DFT results

We ran DFT-PBE on BaSrCa2Ti4O12 (I4/mmm, #139) ((001) biaxial strain, ε = +1%) (remark: doubtful) and found that its hole mass (harmonic mean over directions) is 1.216 m_e.
When InGa2Sb2As (P3m1, #156) (pressure: 6 GPa) is calculated with DFT (r2SCAN), the hole mass (harmonic mean over directions) is 0.107 m_e.
When Sc3InN4 (C2/m, #12) ((001) biaxial strain, ε = +0.75%) is calculated with DFT (r2SCAN), the hole mass (harmonic mean over directions) is 0.600 m_e.
When Cs2SiSe3 (C2/m, #12) (shear strain of +1.8% between the [001] and [010] directions) is calculated with DFT-PBEsol, the hole mass (harmonic mean over directions) is 1.447 m_e, the energy relative to the unstrained cell is 0.152 meV/atom and the shear stress is 0.076 GPa.
When CuScW2O8 (P2, #3) is calculated with DFT (LDA) (remark: doubtful), the hole mass (harmonic mean over directions) is 1.890 m_e.
When WMo3S3Se5 (P3m1, #156) is calculated with GFN1-xTB (tight binding) (remark: doubtful: it relaxed to a cell whose proportions differ from the given one's by over 8%), the hole mass (harmonic mean over directions) is 1.161 m_e.
When CuAlCl4 (P-42c) is calculated with DFT (r2SCAN), the hole mass (harmonic mean over directions) is 2.816 m_e.
We ran SCAN on Ba2HfZrO6 (P4/mmm, #123) ((110) biaxial strain, ε = -1.6%) (remark: doubtful) and found that its hole mass (harmonic mean over directions) is 1.291 m_e.
We ran DFT-PBE on monoclinic HfO2 (under uniaxial strain of -3% in the [010] direction) (remark: doubtful) and found that its hole mass (harmonic mean over directions) is 2.721 m_e.
We ran DFT (LDA) on tetragonal PbTiO3 (pressure: 4 GPa) and found that its hole mass (harmonic mean over directions) is 0.421 m_e.
We ran DFT-PBE on GeSi5C6 (P31m, #157) ((10-10) biaxial strain, ε = -0.5%) and found that its hole mass (harmonic mean over directions) is 0.665 m_e, its energy relative to the unstrained cell is 1.141 meV/atom and its mean in-plane stress, positive in tension is -2.653 GPa.
When ZnF2 (P3_121, #152) is calculated with DFT-PBEsol, the hole mass (harmonic mean over directions) is 2.842 m_e.